Calculations on an atom of chlorine bound to the silicon-terminated (110) face of Mo3Si already covered with 3.7 N(CH3)2 units per square nanometer (simulation cell of 1.35 nm² in the surface plane) with optB88-vdW//rev-vdW-DF2 (remark: the same calculation in rev-vdW-DF2 missed its lab check on clean surfaces; the layer rearranges into a higher form than its reference, and a lower one may exist; the search may have missed a lower arrangement of the layer) yield an energy of adsorption (negative = exothermic) of -3.42 eV and a change in E_ads with respect to the pristine surface (positive = less strongly bound) of -0.10 eV.